Simulation summary

formula, symmetry, case, method, strain-induced change in total energy [meV per atom], ⟨σ_∥⟩ (tension positive) [GPa]
GaBPAs, "R3m, #160", -1.2% (0001) biaxial strain, BEEF-vdW, 3.526, -2.734